Calculated properties

We ran r²SCAN on Fe2Co3Pd3 (P-4m2) and found that its lattice parameter a is 3.742 Å and its lattice parameter c is 7.328 Å.
When the Na$_{2}$AgCl$_{3}$(100) surface (I4/mmm, #139) (7.8 Å film) is calculated with HSE, the calculated VBM–CBM gap is 3.86 eV.
When the Ti$_{\mathrm{V}}$ defect in VW (Pm$\bar{3}$m, #221) (1 in 16) is calculated with HSE, the substitution energy is 0.69 eV.
When Cs$_{3}$Cd$_{3}$SCl$_{5}$Br$_{3}$ (Cm, #8) (middle pair) is calculated with GW (G₀W₀@r²SCAN), the calculated widest DOS gap near the Fermi level E$_{F}$ is 2.324 eV and the calculated E$_{gap}$ (HOMO-LUMO) is 2.324 eV.
When the (110) surface of Hf4CoAg (P4/mmm) (8.9 Å film) is calculated with mBEEF, the electronic density of states near the Fermi level (within about 0.2 eV) is 0.815 states/eV per atom, the spin polarization near the Fermi level is 5.26 % and the largest atomic spin magnetic moment is 1.308 μ_B.
We ran GGA-PBEsol on the B$_{\mathrm{C}}$ defect (next to 2 Al) in Y$_{5}$Al$_{3}$C$_{4}$ (P4/mbm, #127) (6.25% B) and found that its electronic density of states near the Fermi level (within about 0.4 eV) is 0.349 states/eV per atom.
We ran HSE06+D3(BJ) on Ti2VSe6 (C2/m) and found that its net magnetization is 0.18 μB per atom.
We ran GGA-PBEsol on the Fe$_{4}$Ni(0001) surface (R$\bar{3}$m, #166) (10.0 Å film) (remark: doubtful) and found that its electronic density of states near the Fermi level (within about 0.2 eV) is 1.473 states/eV per atom, its spin polarization near the Fermi level is -8.84 % and its largest atomic spin magnetic moment is 1.453 μ_B.
When the As$_{\mathrm{Ni}}$ defect in Ni3Sn-type Ni$_{3}$In (1 in 18) is calculated with r²SCAN (remark: doubtful), the net spin magnetisation per cell is 0.000 μ_B.
We ran SevenNet-0 (machine-learned potential) on Y2InP (R-3m) and found that its ΔE$_{f}$ is -1.04 eV atom⁻¹.
We ran PBEsol+DMFT on Mn substituting for Pt (5-fold site) in MoPt2Si3 (Pmc21) (25% Mn) and found that its largest long-lived d-shell local moment in the paramagnetic state is 2.546 μ_B and its max. instantaneous d moment is 2.896 μ_B.
When B substituting for C (next to 1 Mo and 1 W) in La2WMoC3 (Cm) (6.67% B) is calculated with PBEsol+DMFT, the largest long-lived d-shell local moment in the paramagnetic state is 0.096 μ_B and the max. instantaneous d moment is 1.739 μ_B.
We ran r²SCAN+SOC on the Al$_{\mathrm{Cd}}$ defect in AgCdInSe$_{3}$ (Cm, #8) (1 in 6) (remark: doubtful: it includes the strain energy of another functional's geometry) and found that its substitution energy is 0.03 eV.
We ran SCAN+rVV10 on ZrCrB (P4/nmm, #129) and found that its electronic density of states near the Fermi level (within about 0.2 eV) is 0.615 states/eV per atom.
We ran TM on Li$_{2}$Ba$_{2}$BiSb (Imma, #74) (remark: doubtful: it includes the strain energy of another functional's geometry) and found that its ΔE$_{f}$ is -0.94 eV atom⁻¹.
When the Cu$_{2}$InSn(001) surface (Pmmn, #59) (14.2 Å film) is calculated with SOGGA (remark: doubtful: it includes the strain energy of another functional's geometry), the surface energy per unit area is 1.00 J m-2.
When Ba$_{2}$CaNi$_{3}$Sn$_{3}$Ge$_{6}$ (Fmm2, #42) is calculated with BLYP, the electronic density of states near the Fermi level (within about 0.4 eV) is 0.412 states/eV per atom.
We ran TM on In$_{5}$PAs$_{2}$Sb$_{2}$ (I$\bar{4}$m2, #119) and found that its calculated VBM–CBM gap is 0.00 eV.
We ran GGA-PBEsol on LaRuFeP$_{2}$ (I$\bar{4}$m2, #119) and found that its electronic density of states near the Fermi level (within about 0.4 eV) is 0.602 states/eV per atom.
We ran r²SCAN on a (101) film of V$_{5}$W$_{4}$Ru (about 9 Å thick ({510} on the underlying cubic axes), with Cr for the outermost V) (remark: doubtful) and found that its workfunction is 4.01 eV.
We ran HSE on Y$_{2}$NiIn (P4/mmm, #123) (remark: doubtful) and found that its average Fermi velocity is 6.349 10⁵ m/s.
When SrCoZnP (P4/nmm, #129) is calculated with HSEsol, the net magnetization is 0.13 μB per atom.
When Cd substituting for Ta in C15 TaV2 (Fd-3m) (1 in 8) is calculated with BEEF-vdW, the electronic density of states near the Fermi level (within about 0.4 eV) is 1.065 states/eV per atom.
We ran HISS on the RbAu$_{2}$PSe$_{4}$(001) surface (I222, #23) (13.1 Å film) and found that its calculated VBM–CBM gap is 2.91 eV.